DFT results

| formula | system | method | Δz of the departing fragment at 145.09 fs [Å] | Δz of the departing fragment at 188.08 fs [Å] |
|---|---|---|---|---|
| reconstructed clean monoclinic HfO₂(001) in which each replaced O then gave way to 2 F, at 2.8 per nm² | recoil ejection of Hf from the surface, kick along the outward normal to the Hf atom, which has 4 Hf-O and 2 Hf-F bonds to the surface and lies 1.21 Å below the highest atom, 1.06 nm² cell at 0 K, one trajectory after a recoil of 17.24 eV, the departing fragment being the kicked atoms with any ligands that hung on them, less any that have broken away | r²SCAN molecular dynamics | 3.51 | 4.02 |